r2SCAN meta-GGA predicts that Ga2Au4FeMn (P4/mmm, No. 123) (remark: without LO-TO splitting) has a highest Γ-point phonon frequency of 187 cm-1.
CAM-B3LYP gives platinum monosulfide (PtS) (P4_2/m, No. 84) (under biaxial strain of +2% in the (100) plane) a computed smallest direct gap of 4.013 eV. Experiment gives unstrained PtS (P42/mmc) an optical gap of 0.8 eV (298 K).
rev-vdW-DF2 predicts that MoVPtS6 (Cm, No. 8) (at 4 gigapascals) has a cell volume per atom of 16 Å3/atom.
BLYP gives Mg5Na (P6/mmm, No. 191) a c33 of 57.60 GPa, a c44 of 15.49 GPa, a ν_VRH of 0.233, a longitudinal sound velocity vl (polycrystalline) of 5.556 km s⁻¹, a polycrystalline transverse sound velocity of 3.278 km s⁻¹ and a Debye temperature (elastic) of 358.4 K.
MACE-MPA-0 (machine-learned potential) predicts that Cu5MgS5Se (P3m1, No. 156) (under biaxial strain of -1.5% in the (0001) plane) has an E_strained − E_unstrained of 3.075 meV/atom and a mean in-plane stress σ∥ (positive = tensile) of -1.687 GPa.
DFT (PBEsol) predicts that V3Te2Se2 (C2/m) (spins alternating (010) planes) has a density ρ of 7.029 g/cm³ and an average distance from each atom to its closest neighbor of 2.499 Å.
rev-vdW-DF2 predicts that LaFI2 (R3m) has a hole conductivity effective mass (directional harmonic mean) of 0.718 m_e, a G_VRH of 13.17 GPa, a Hill Young's modulus EH of 33.76 GPa, a c11 of 75.36 GPa and a c12 of 30.99 GPa.
PBEsol+D3(BJ) predicts that GaNaGeO4 (I-4, No. 82) (remark: doubtful: it relaxed to a cell whose proportions differ from the given one's by over 8%; without LO-TO splitting) has a highest Γ-point phonon frequency of 771 cm-1.
MACE-MPA-0 (machine-learned potential) gives La8P4Se2S (C2/m, No. 12) (uniaxial strain ε = -0.8% along [010]) a cell volume per atom of 29 Å3/atom.
r2SCAN meta-GGA predicts that V6GePb (Pm-3, No. 200) (at 6 gigapascals) has a reflectivity R(λ = 589 nm) of 59.92 %, an index of refraction at 193 nm of 1.933 and an extinction coefficient κ (λ = 193 nm) of 2.054.
DFT (PBEsol) predicts that In3BSb4 (Amm2, No. 38) has a cell volume per atom of 30 Å3/atom.
HSE06 hybrid DFT predicts that LiTePSe (R3m, No. 160) has a computed energy gap of 0.4 eV.